Computed values

Crystal & Symmetry & Functional & Result \\
\hline
Tl4US4 & C2/m & r2SCAN+rVV10 & site-projected magnetic moment of U 1.90 μB \\
Tl3Sc2VS6 & C2/m & r2SCAN & effective hole mass along a direction tilted 4° from the normal to the a–b plane 0.20 m_0; m$_h$ at 4° to [100] 0.80 m_0; m$_h$* along b 1.2 m_0 \\
ordered Ba$_{0.3}$Sr$_{0.4}$Ca$_{0.3}$ & Pm & r2SCAN & average partial charge on barium by Bader partitioning 0.47 e; average partial charge on strontium by Bader partitioning 0.31 e; average partial charge on calcium by Bader partitioning -0.88 e \\
Sc$_3$Ag$_2$Al & Cmmm & r2SCAN & average partial charge on scandium by Bader partitioning 1.48 e; average partial charge on silver by Bader partitioning -1.59 e; average partial charge on aluminum by Bader partitioning -1.28 e \\
ordered In$_{0.5}$Ga$_{0.5}$N & I$\bar{4}$2d & r2SCAN & n(Ga 4p) per atom summed over filled states 1.0; centre of gravity of the occupied Ga 4p states with respect to the top of the valence band -3.48 eV; n(N 2p) per atom summed over filled states 4.2; centre of gravity of the occupied N 2p states with respect to the top of the valence band -2.53 eV \\
YNi$_4$In & Cmmm & r2SCAN & enthalpy of formation -0.31 eV per atom \\
NiInGe & F$\bar{4}$3m & r2SCAN & wavelength of the dip in R(λ) 700 nm; minimum reflectance of the dip 46 % \\
C16H10O10Zn2 & P-1 & r2SCAN+rVV10 & second-order elastic constant C$_{11}$ 57.8 GPa; second-order elastic constant C$_{12}$ 24.3 GPa; second-order elastic constant C$_{13}$ 30.0 GPa; second-order elastic constant C$_{22}$ 47.2 GPa; second-order elastic constant C$_{23}$ 15.0 GPa; second-order elastic constant C$_{33}$ 45.8 GPa \\
CsPdHg$_3$ & Pm$\bar{3}$m & r2SCAN & unscreened Drude ħω_p 4.65 eV; plasmonic figure of merit −ε′/ε″ at 633 nm 0.33; solar absorptivity of the opaque material 43 %; daylight transmittance of a 10 nm film 55 %; average imaginary part of the interband relative permittivity (800–2500 nm) 12 \\
MgVSiO5 & P1 & r2SCAN+U & nearest-neighbour bond length d(Si–O) 1.62 Å; nearest-neighbour bond length d(V–O) 1.69 Å; nearest-neighbour bond length d(Mg–O) 2.01 Å \\
LaNiCuSi$_2$ & I$\bar{4}$m2 & r2SCAN & maximum ρλ over the transport axes 14.0 ×10⁻¹⁶ Ω m² \\
YPdGa$_2$ & Cmcm & r2SCAN & maximum ρλ over the transport axes 17.6 ×10⁻¹⁶ Ω m² \\